Computed values

Ru at a Σ = 13 (431)[-111] symmetric tilt GB in face-centred cubic Cu, one solute atom per 0.98 nm² | PBEsol (remark: the same calculation in r2SCAN missed its lab check) | segregation energy from a substitutional site in bulk Cu (negative if bound) (most stable site) -0.12 eV